Computed values

Task: estimate the PET-OMat-S (machine-learned potential) result for Cs2I5In (space group P4/mmm) (remark: without LO-TO splitting).
Answer: highest zone-center phonon frequency 139 cm⁻¹

Q: What does HSE give for YSc2In2N5 (space group C2/m) (remark: doubtful: it includes the strain energy of another functional's geometry)?
A: The energy relative to the Imm2 order is -6.240 meV/atom.

Q: What does GGA-PBEsol give for CeNiAlSn3 (space group Cmcm)?
A: The formation energy is -0.43 eV per atom.

Q: What does vdW-DF-cx give for Cu2Se3 (space group Cmcm)?
A: The density of states within about 0.2 eV of the Fermi level is 0.507 states/eV per atom.

Task: estimate the PET-OMat-S (machine-learned potential) result for C4MoNb3V2 (space group P3m1).
Answer: volume 12.5 Å³ per atom

Task: estimate the PET-MAD-S 1.6 (machine-learned potential) result for AlIr7 (space group Fm-3m).
Answer: volume 14.1 Å³ per atom

Q: What does HSE give for Al2In4NSb5 (space group Pm) (remark: doubtful: it includes the strain energy of another functional's geometry)?
A: The formation energy is -0.05 eV per atom.

Task: estimate the BEEF-vdW result for Ag7Cu (space group Fm-3m).
Answer: calculated band gap 0.00 eV

Q: What does HSE give for Cd4HgSTe4 (space group R3m)?
A: The calculated band gap is 0.72 eV.

Q: What does PBEsol+DMFT give for CuCo2Sn2 (space group Pmma) (-0.8% biaxial strain in the (100) plane)?
A: The largest lasting moment of a d shell in the paramagnet is 0.260 μB, the largest instantaneous moment of a d shell is 1.371 μB and the mass enhancement of the quasiparticles is 1.451.

Q: What does HSE give for LiBa2RuO6 (space group Fm-3m)?
A: The density of states within about 0.2 eV of the Fermi level is 0.472 states/eV per atom.

Task: estimate the r²SCAN result for Al3As2GaN2 (space group Cm) (biaxially strained by -1.5% in the (010) plane, cell otherwise fixed).
Answer: calculated smallest direct gap 0.548 eV